First-principles data

Calculations on monoclinic K3Os2O8 (C2/m) with r2SCAN yield an elongation of the equilibrium shape of 1.1, a flatness of the equilibrium shape of 1.013, a share of the equilibrium shape on its main form of face of 26 %, a mean surface energy of the equilibrium shape of 0.24 J/m², a formation energy of a 5 nm particle of -1.438 eV per atom and a sphericity of the equilibrium shape of 0.93.
With r2SCAN+rVV10, we obtain for monoclinic Y5Te7 (C2/m) an elongation of the equilibrium shape of 1, a flatness of the equilibrium shape of 1.13, a share of the equilibrium shape on its main form of face of 44 %, a mean surface energy of the equilibrium shape of 0.58 J/m², a formation energy of a 5 nm particle of -1.494 eV per atom and a sphericity of the equilibrium shape of 0.89.
With r2SCAN+rVV10, we obtain for orthorhombic Mg5In3 (Fmmm) an elongation of the equilibrium shape of 1.01, a flatness of the equilibrium shape of 1.008, a mean surface energy of the equilibrium shape of 0.68 J/m² and a formation energy of a 5 nm particle of 0.008 eV per atom.
With r2SCAN+rVV10, we obtain for tetragonal CaCu6Ge2 (P4/mmm) an elongation of the equilibrium shape of 1, a flatness of the equilibrium shape of 1.233, a share of the equilibrium shape on its main form of face of 23 %, a mean surface energy of the equilibrium shape of 1.46 J/m², a formation energy of a 5 nm particle of -0.020 eV per atom and a sphericity of the equilibrium shape of 0.97.